Computed values

r2SCAN+rVV10 gives Rb₂LiPS₄ (space group Fddd) a ΔEf of -1.14 eV per atom. DFT (r2SCAN) gives Mg5Al7O16 (space group P2/m) a per-atom electron population of the occupied Al(3p) states of 0.7, an occupied Al 3p band centre relative to EF of -3.25 eV, a per-atom electron population of the occupied O(2p) states of 5.3 and an occupied O 2p band centre relative to EF of -2.11 eV. r2SCAN+rVV10 gives Fr₃P₂ (space group C2/c) a N(EF) of 0.46 per eV per atom. r2SCAN+U gives CuFeCm₂O₆ (space group P2₁/c) a me* (DOS) of 3.9 m_e, a conduction band effective density of states Nc at 300 K of 1.9e+20 per cm³, an energy distance to the next-lowest conduction band with the same spin orientation of 0.00 eV, an energy offset to the CBM of the other spin channel of 1.53 eV, a mh* of 2.1 m_e and an effective hole mass for density of states calculations of 4.9 m_e. DFT (r2SCAN) gives ordered Ba₀.₁₈₇₅Sr₀.₈₁₂₅ (space group Amm2) a Sr–Sr nearest-neighbor distance of 4.15 Å and a first-neighbor distance r(Ba–Sr) of 4.21 Å. r2SCAN+U gives Li₂PuF₆ (space group P3̄1m) a lithium electric field gradient (Vzz) of -0.023 ×10²¹ V/m², a ηQ(Li) of 0.00, a modulus of the lithium nuclear quadrupole coupling e²Qq/h of 0.022 MHz, a highest ν_NQR(Li) of 0.011 MHz, a fluorine electric field gradient (Vzz) of 4.52 ×10²¹ V/m² and a ηQ(F) of 0.16. r2SCAN+rVV10 predicts that C₈H₂₁Cl₂NOPdS₂ (space group P1̄) has a first-neighbor distance r(H–O) of 0.98 Å, a first-neighbor distance r(N–H) of 1.04 Å, a first-neighbor distance r(H–C) of 1.09 Å, a first-neighbor distance r(C–S) of 1.82 Å, a first-neighbor distance r(N–Pd) of 2.05 Å and a first-neighbor distance r(H–Cl) of 2.14 Å. DFT (r2SCAN) predicts that YZrPd4Al2 (space group P-6m2) has a first-neighbor distance r(Pd–Al) of 2.59 Å, a first-neighbor distance r(Zr–Pd) of 2.86 Å and a first-neighbor distance r(Y–Pd) of 2.95 Å. DFT (r2SCAN) predicts that ScPt₂In₂ (space group Pmmn) has an absorption cross section per unit volume of a small sphere in water from 400 to 700 nm of 20 μm²/μm³ and an absorption cross section per unit volume of a small sphere in water from 700 to 1350 nm of 6.3 μm²/μm³. r2SCAN+U predicts that Ba₄CaMo₃O₁₂ (space group Immm) has a barium electric field gradient (Vzz) of 4.39 ×10²¹ V/m², a ηQ(Ba) of 0.52, a modulus of the barium nuclear quadrupole coupling e²Qq/h of 25.0 MHz, a highest ν_NQR(Ba) of 13.1 MHz, a calcium electric field gradient (Vzz) of -2.47 ×10²¹ V/m² and a ηQ(Ca) of 0.50. DFT (r2SCAN) gives Mg₃AgBi (space group P2₁/m) a bulk modulus K of 45 GPa. r2SCAN+U gives CuMgFeF₆ (space group P4₂nm) a VB1–VB2 splitting in the spin channel of the VBM of 0.00 eV.